Computed values

Within RPBE, the asymmetric 8.9° tilt grain boundary about [111], (0 1 -1)/(1 5 -6) in fcc Ir (remark: not checked against measurements) is found to have an E$_{GB}$ of 1.29 J/m2. Within r2SCAN meta-GGA, the Σ11 (441)/(-2-25)[1-10] asymmetric tilt grain boundary in fcc Rh (remark: this method missed its lab check; a lower structure may exist; may depend on the cell's size) is found to have an E$_{GB}$ of 1.182 J/m2 and a grain boundary excess volume per unit area of 0.22 Å. Within RPBE, the asymmetric 40.5° grain boundary (5 -14 3)/(-5 -13 6) (Σ23) in fcc Au (remark: not checked against measurements; sensitive to the k-points) is found to have an E$_{GB}$ of 0.35 J/m2. Within r2SCAN meta-GGA, the hcp-Zr (31$\bar{4}$2) twin GB (remark: this method missed its lab check; may depend on the cell's size) is found to have an E$_{GB}$ of 0.632 J/m2 and an interfacial excess volume per unit area of 0.09 Å. Within r2SCAN meta-GGA, the Σ73 (1 1 12)[1-10] symmetric tilt grain boundary in bcc Ta (remark: this method missed its lab check) is found to have an E$_{GB}$ of 0.966 J/m2 and an interfacial excess volume per unit area of 0.05 Å. Within GGA-PBEsol, the Σ57 (445)[1-10] symmetric tilt grain boundary in fcc Cu (remark: the same calculation in r2SCAN missed its lab check; a lower structure may exist; may depend on the cell's size) is found to have an E$_{GB}$ of 0.602 J/m2. Within RPBE, the Σ75 (7-51)[11-2] symmetric tilt grain boundary in CsCl-type NiAl (remark: not checked against measurements; may depend on the cell's size) is found to have an E$_{GB}$ of 1.094 J/m2. Within RPBE, the asymmetric 26.5° grain boundary (7 -12 4)/(-13 -6 2) (Σ19) in L12 Al3Sc (remark: not checked against measurements; a lower structure may exist; may depend on the cell's size) is found to have an E$_{GB}$ of 0.97 J/m2. the Σ25 (710)[001] symmetric tilt grain boundary in diamond-cubic Si was studied in r2SCAN meta-GGA (remark: not checked against measurements), where its E$_{GB}$ equals 0.747 J/m2 and its grain boundary excess volume per unit area equals 0.27 Å. monoclinic HfO$_2$ with a ($\bar{1}$21) twin boundary was studied in GGA-PBEsol (remark: not checked against measurements), where its E$_{GB}$ equals 1.530 J/m2. the twin boundary on (31$\bar{4}$1) in WC-type TaN was studied in r2SCAN meta-GGA (remark: not checked against measurements), where its E$_{GB}$ equals 3.189 J/m2 and its grain boundary excess volume per unit area equals 0.61 Å. Within GGA-PBEsol, the Σ51 (551)[1-10] symmetric tilt grain boundary in rock-salt TiC (remark: not checked against measurements) is found to have an E$_{GB}$ of 1.871 J/m2. Within RPBE, the symmetric tilt grain boundary on the (104) plane about the [010] axis in WSi$_2$ (C11b structure) (remark: not checked against measurements) is found to have an E$_{GB}$ of 1.649 J/m2. the Σ81 (778)[1-10] symmetric tilt grain boundary in bcc Mo was studied in r2SCAN meta-GGA (remark: this method missed its lab check), where its E$_{GB}$ equals 2.105 J/m2 and its interfacial excess volume per unit area equals 0.25 Å. the Σ5 (310)[001] symmetric tilt grain boundary in rock-salt ZrN was studied in RPBE (remark: not checked against measurements), where its E$_{GB}$ equals 1.743 J/m2. the asymmetric 92° grain boundary (1 1 1)/(-1 5 -4) in C49 ZrSi2 was studied in r2SCAN meta-GGA (remark: not checked against measurements; a lower structure may exist), where its E$_{GB}$ equals 1.25 J/m2.